1. an O dangling bond (backed by two Hf) with added H near the interface of amorphous HfO2 on monolayer MoS2, 1.2 Å into the amorphous HfO2 from interface 1: r²SCAN+rVV10 (remark: one site in one model; a lower structure may be missing; not checked against measurements) binding energy (positive if bound) relative to interstitial H 5.4 Å into the amorphous HfO2 (Fermi level at the VBM of monolayer MoS2) 0.36 eV, binding energy (positive if bound) relative to interstitial H 5.4 Å into the amorphous HfO2 (Fermi level at mid-gap of monolayer MoS2) 0.36 eV, binding energy (positive if bound) relative to interstitial H 5.4 Å into the amorphous HfO2 (Fermi level at the CBM of monolayer MoS2) 0.36 eV
2. Pd atom inserted into amorphous Ni₅₀Ta₅₀, initially placed in the largest voids and relaxed, averaged over sites: r2SCAN (remark: not checked against measurements; a learned potential made the glass) E_sol (ref. bulk Pd) 0.28 eV, E_sol at the TS of the minimum-barrier hop (vs. bulk Pd) 2.07 eV
3. cubic Y2O3 [Ia-3], Ca on Y's site next to Si on Y's site, charge -1, spin 1/2, on the Y site with 6 O at a mean 2.28 Å and the Y site with 6 O at a mean 2.28 Å, about C1 symmetry, nucleus: O with 1 Si at 1.66 Å and 3 Y at 2.52 to 2.68 Å, 2.66 Å from the atom with the most spin: HSE06 (remark: this charge is never the stable one) principal component of A(¹⁷O) with the smallest absolute value -31.3 MHz, ¹⁷O HFC principal value A_ii (second largest in magnitude) -31.9 MHz, largest-magnitude principal value of the ¹⁷O hyperfine tensor -37.2 MHz, core-polarization contribution to the ¹⁷O isotropic hyperfine coupling constant 0.67 MHz
4. amorphous InGaZnO₄ surface carrying 6.9 × 10¹⁴ OH/cm², band of the rock of CH3 bonded to C (the highest in wavenumber of 3 such; one mode per cell) at the reacting site after the step O-AlMe(OiPr)* + H2O → O-Al(OH)(OiPr)* + CH4 (earlier: AlMe2(OiPr) monomer binds at O-H and loses Me as CH4), 1.2 nm² per periodic cell: r²SCAN+rVV10 (remark: not checked against measurements; one small patch, and a learned potential made the glass; the product may have lower forms) absolute IR intensity A per cell (E-field perpendicular to the surface) 0.0 km/mol
5. Si on Hf's site near the interface of monoclinic HfO2(001) on amorphous SiO2, 3.9 Å into the monoclinic HfO₂ layer from interface 1, 7-fold coordinated by O: HSE06 (remark: one site in one model; a metastable level; this method missed its lab check; includes rebonding) vertical trap level, charge -1 to 0, above the monoclinic HfO₂ valence band edge 2.32 eV, lattice relaxation energy following the vertical -1 → 0 transition 2.67 eV, ΔQ (0/-1) 10.2 amu^½ Å
6. InP [F4̄3m, cubic], Ni_In at the In core of the 90° Shockley partial dislocation, Burgers vector 1/6⟨112⟩, line along ⟨110⟩, glide plane (111), core structure: glide set, with the double-period reconstruction, one defect per 16.7 Å of line: HSE06 on r²SCAN geometries (remark: not checked against measurements) lowest-formation-energy charge state in the dislocation core, E_F − E_V = 64% of E_g 2 e, equilibrium charge state q in the bulk for E_F = E_VBM + 64% of E_g -1 e, (0/-1) transition level above the bulk valence band maximum for the defect in bulk material 0.23 eV
7. unsupported (001) nanosheet comprising 8 cationic layers of orthorhombic Pca21-Hf₀.₅Zr₀.₅O₂, polar c axis, layer-by-layer Hf/Zr ordering, coverage of 2 H₂O on each face with 1 H⁺ relocated from the positive to the negative face, both per 26 Å²: one-shot HSE06 on r²SCAN+rVV10 orbitals and geometries (remark: not checked against measurements; rough, as the bare film leaves this phase) H₂O adsorption energy per cell relative to the bare film (negative = favorable) -4.531 eV
8. PtAl₂ [Fm3̄m, cubic], Re substituting for Pt: r2SCAN (remark: not checked against measurements) Re impurity formation energy, referenced to bulk Re and bulk Pt 3.70 eV